A C atom (bonded to 3 H and C; C-C 1.50 Å) of intact adsorbed acetylacetone (enol) on monoclinic HfO2(001) after amination, with bridge-bonded NH2 at 3.8 nm⁻² and bridge-bonded OH at 3.8 nm⁻² (surface concentration Γ = 0.95 nm⁻²) was studied in r2SCAN+rVV10 (remark: the surface is metastable, as it has a lower form; at best metastable, as a reacted form is lower), where its shortest bond length C-H equals 1.09 Å, its longest bond length C-H equals 1.10 Å and its height above the adsorbate-free surface's top heavy atom equals 2.1 Å. A C atom (in C2H5; bonded to 2 H and C, and to Si of the surface) of reacted AlEt3 (split into C4H10AlF (with F from the slab, on F) and C2H5 (on Si)) on (0001) face of beta-Si3N4 with surface densities of 6.0 nm⁻² F and 6.0 nm⁻² NH (surface concentration Γ = 0.67 nm⁻²) was studied in r2SCAN+rVV10 (remark: other products may be lower), where its shortest bond length C-H equals 1.09 Å, its longest bond length C-H equals 1.10 Å, its bond length C-C equals 1.53 Å, its bond length C-Si (to the surface) equals 1.86 Å and its height above the adsorbate-free surface's top heavy atom equals 0.5 Å. A C atom (in C5H14OSbSiTe; bonded to 2 H, O and C) of the adsorbed product of the step O-Sb(OEt)2* + Te(SiMe3)2 → O-Sb(OEt)(Te(SiMe3))* + SiMe3(OEt) (earlier: Sb(OEt)3 binds at O-H and loses OEt as EtOH) on α-cristobalite SiO2(101) with 4.9 single silanols per nm² (coverage 0.61 per nm²) was studied in r2SCAN+rVV10 (remark: the product may have lower forms), where its shortest bond length C-H equals 1.09 Å, its longest bond length C-H equals 1.10 Å, its bond length C-O equals 1.44 Å, its bond length C-C equals 1.51 Å and its height above the adsorbate-free surface's top heavy atom equals 2.1 Å. Within r2SCAN+rVV10, a C atom (bonded to 3 H and N; C-N 1.44 Å) of intact adsorbed HfCp(NMe2)3 on clean bixbyite In2O3(111) surface (surface concentration Γ = 0.56 nm⁻²) (remark: at best metastable, as a reacted form is lower) is found to have a shortest bond length C-H of 1.09 Å, a longest bond length C-H of 1.10 Å and a height above the adsorbate-free surface's top heavy atom of 2.7 Å. A C atom (in C2H6Ga; bonded to 3 H and Ga; one of 2 alike) of the adsorbed product of the step O-H* + GaMe3 → O-GaMe2* + CH4 on hydroxylated monoclinic ZrO2(-111), with 4.5 bridging OH per nm² (coverage 0.75 per nm²) was studied in r2SCAN+rVV10 (remark: the product may have lower forms), where its shortest bond length C-H equals 1.09 Å, its longest bond length C-H equals 1.10 Å, its bond length C-Ga equals 1.97 Å and its height above the adsorbate-free surface's top heavy atom equals 1.6 Å. Within r2SCAN+rVV10, a C atom (bonded to 3 H and Si; one of 3 alike) of intact adsorbed trimethyl(pyrrolidino)silane on adsorbate-free W(110) (surface concentration Γ = 0.88 nm⁻²) is found to have a shortest bond length C-H of 1.09 Å, a longest bond length C-H of 1.10 Å, a bond length C-Si of 1.86 Å and a height above the adsorbate-free surface's top heavy atom of 3.3 Å. A C atom (in C2H5; bonded to 3 H and C, and to Al of the surface) of reacted ZnEt2 (split into C2H5Zn (on F) and C2H5 (on Al)) on AlN(0001) with 0.75 F per top-layer Al atom (surface concentration Γ = 1.00 nm⁻²) was studied in r2SCAN+rVV10 (remark: the slab has an unscreened polarization field; other products may be lower), where its shortest bond length C-H equals 1.09 Å, its longest bond length C-H equals 1.11 Å, its bond length C-C equals 1.54 Å, its bond length C-Al (to the surface) equals 2.36 Å and its height above the adsorbate-free surface's top heavy atom equals 0.4 Å. A C atom (bonded to 3 H and N; one of 8 alike) of intact adsorbed Hf(NMe2)4 on clean Ge(100)-p(2×2) with buckled dimers (surface concentration Γ = 0.78 nm⁻²) was studied in r2SCAN+rVV10, where its shortest bond length C-H equals 1.09 Å, its longest bond length C-H equals 1.10 Å, its bond length C-N equals 1.45 Å and its height above the adsorbate-free surface's top heavy atom equals 4.6 Å. A C atom (bonded to 3 H and C) of intact adsorbed (1,3-cyclohexadiene)(methylcyclopentadienyl)iridium on adsorbate-free Cu(111) (surface concentration Γ = 0.67 nm⁻²) was studied in r2SCAN+rVV10 (remark: partly dissociated, with a bond stretched by over 18%), where its shortest bond length C-H equals 1.09 Å, its longest bond length C-H equals 1.10 Å, its bond length C-C equals 1.49 Å and its height above the adsorbate-free surface's top heavy atom equals 3.1 Å.